compound & space group & system & functional & remark & energy of formation [eV] \\
\hline
Ti2SiGe & P-6m2 & neutral Ge vacancy, 36-atom cell, from the pure elements & DFT (PBEsol) & - & 2.77 \\
Ni$_{2}$PdPt & Pmmm, orthorhombic & neutral H interstitial defect, 32-atom cell, from the pure elements & SevenNet-0 (machine-learned potential) & - & -0.29 \\
AlSc$_{2}$Y$_{2}$N$_{5}$ & R$\bar{3}$m, rhombohedral & neutral vacant N site (next to 6 Sc), 30-atom cell, from the pure elements & DFT (PBEsol) & - & 3.53 \\
MoHfCN & P3m1, trigonal & neutral N-on-C antisite, 36-atom cell, from the pure elements & DFT (r2SCAN) & - & -1.57 \\
SbFeSe$_{3}$ & R3, rhombohedral & neutral Cu interstitial defect, 30-atom cell, from the pure elements & DFT (PBEsol) & - & 0.50 \\
NaBH$_{8}$O$_{7}$ & P$\bar{1}$, triclinic & neutral vacant H site (site 2 of 8), 34-atom cell, from the pure elements & DFT (LDA) & doubtful: it includes the strain energy of another functional's geometry & 3.48 \\
Hf$_{2}$Te$_{3}$S$_{3}$ & - & neutral vacant Te site (next to 1 S) in a sheet, 32-atom cell, from the pure elements & DFT (PBE) & - & -0.15 \\
NiGa2S4 & - & neutral S vacancy (4-fold site) in a sheet, 28-atom cell, from the pure elements & DFT (r2SCAN) & doubtful: it includes the strain energy of another functional's geometry & 3.10 \\
GeSc2SeTe3 & - & neutral Ge vacancy in a sheet, 28-atom cell, from the pure elements & DFT (PBEsol) & - & 1.60 \\
Zn$_{2}$CdMgO$_{4}$ & Pm, monoclinic & neutral O self-interstitial, 32-atom cell, from the pure elements & AM05 & doubtful: it includes the strain energy of another functional's geometry & 1.41 \\
Sn$_{3}$Si$_{8}$Ge & P31m, trigonal & neutral vacant Si site (next to 1 Ge and 3 Sn), 36-atom cell, from the pure elements & DFT (r2SCAN) & - & 1.23 \\
SnSiO4 & P-421m & neutral O vacancy (next to 2 Si and 1 Sn), 24-atom cell, from the pure elements & DFT (r2SCAN) & - & 4.63 \\
Ga$_{5}$InTe$_{6}$ & Cm, monoclinic & neutral vacant Ga site (site 5 of 5), 36-atom cell, from the pure elements & optB88-vdW & doubtful: it includes the strain energy of another functional's geometry & 1.85 \\
kochkarite (Bi$_{4}$PbTe$_{7}$) & - & neutral Bi-on-Te antisite (site 3 of 4), 36-atom cell, from the pure elements & PET-OMat-S (machine-learned potential) & doubtful: it includes the strain energy of another functional's geometry & 0.67 \\
NbMo & Cmm2 & neutral Nb vacancy (site 1 of 3), 24-atom cell, Nb-rich & DFT (PBEsol) & - & 3.47 \\
Al3AsSb2 & P3m1 & neutral Sb-on-As antisite (site 2 of 2), 48-atom cell, from the pure elements & WC & doubtful: it includes the strain energy of another functional's geometry & 0.43 \\
TiSe & Pnma & neutral Ti-on-Se antisite, 32-atom cell, Se-rich & PET-OMAD-S (machine-learned potential) & - & 7.15 \\
BiSbSe$_{3}$ & R3m, rhombohedral & neutral Bi-on-Sb antisite, under -0.5% of biaxial strain in the (0001) plane, 35-atom cell, from the pure elements & PET-MAD-S 1.6+D3(BJ) (machine-learned potential) & - & -0.44 \\
InSc$_{3}$Y$_{2}$N$_{6}$ & Pm, monoclinic & neutral vacant Sc site (site 3 of 3), 36-atom cell, from the pure elements & DFT (r2SCAN) & doubtful: it includes the strain energy of another functional's geometry & 9.97 \\
silicon carbide & Amm2, orthorhombic & neutral vacant Si site (next to 3 C), under +3% of biaxial strain in the (001) plane (on the ordered crystal's own axes), 32-atom cell, Si-rich & DFT (PBE) & doubtful: it includes the strain energy of another functional's geometry & 4.42 \\
double perovskite cesium silver indium bromide & Fm$\bar{3}$m, cubic & neutral Ag-on-In antisite, 40-atom cell, from the pure elements & DFT (r2SCAN) & doubtful & 2.88 \\
AlGaP$_{2}$ & R3m, rhombohedral & neutral Al-on-Ga antisite (site 1 of 2), under -2.4% of biaxial strain in the (0001) plane ({111} on the underlying cubic axes), 32-atom cell, from the pure elements & DFT (PBEsol) & - & -0.32 \\
Mg2Zn5O7 & R3m & neutral O vacancy (site 6 of 7), 42-atom cell, from the pure elements & SevenNet-0+D3(BJ) (machine-learned potential) & - & 5.00 \\
ZnMg$_{4}$O$_{5}$ & C2/m, monoclinic & neutral vacant O site (next to 4 Mg and 2 Zn), 30-atom cell, from the pure elements & DFT (LDA) & doubtful: it includes the strain energy of another functional's geometry & 5.96 \\
BaCd2Sb2 & P-3m1 & neutral Cd vacancy, 30-atom cell, from the pure elements & DFT (PBE) & - & 1.65 \\
Sn$_{3}$HfO$_{8}$ & Pmmm, orthorhombic & neutral vacant O site (site 1 of 4), 24-atom cell, from the pure elements & SevenNet-0 (machine-learned potential) & - & 4.45 \\
Sn$_{2}$Si$_{3}$C$_{4}$Ge & P3m1, trigonal & neutral vacant C site (next to 3 Si and 1 Sn), 40-atom cell, from the pure elements & DFT (r2SCAN) & doubtful & 1.60 \\
Si4Sn3Ge & P-43m & neutral Sn interstitial, 32-atom cell, from the pure elements & DFT (LDA) & doubtful: it includes the strain energy of another functional's geometry & 2.92 \\
TaHf$_{3}$Se$_{7}$Te & P3m1, trigonal & neutral vacant Se site (site 2 of 7), 36-atom cell, from the pure elements & SevenNet-l3i5 (machine-learned potential) & doubtful: it includes the strain energy of another functional's geometry & 2.37 \\
TaTiSi$_{4}$ & Amm2, orthorhombic & neutral vacant Si site (site 2 of 4), 30-atom cell, from the pure elements & PET-MAD-S 1.6 (machine-learned potential) & - & 0.00 \\
SnTiSe$_{4}$ & P3m1, trigonal & neutral vacant Se site (site 2 of 4), 24-atom cell, from the pure elements & rVV10 & doubtful & 0.98 \\
MoWSe$_{4}$ & P$\bar{6}$m2, hexagonal & neutral Se-on-Mo antisite, 24-atom cell, from the pure elements & vdW-DF-cx & doubtful: it includes the strain energy of another functional's geometry & 5.39 \\